DFT results

When Cd2OTe (I-42d, tetragonal) is calculated with SevenNet-l3i5 (machine-learned potential) (remark: without LO-TO splitting), the highest zone-center phonon is 340 cm⁻¹.